First-principles data

Calculations on MoHf2C3 [P3m1] with WC yield a density of states within about 0.2 eV of the Fermi level of 0.629 states/eV per atom.
With MACE-MPA-0 (machine-learned potential), we obtain for CuGaSnTe4 [I-4, No. 82] a lowest optical phonon at the zone centre (negative if imaginary) of 52.95 cm⁻¹.
With DFT-PBEsol, we obtain for NaLa2TaO6 [P21/c, No. 14] (+3% [100] uniaxial strain, lateral dimensions fixed) a computed smallest direct gap of 4.090 eV.
Calculations on Al3N2As [I-4m2, No. 119] with DFT-HSE06 (remark: without LO-TO splitting) yield a top optical phonon of 651 cm-1.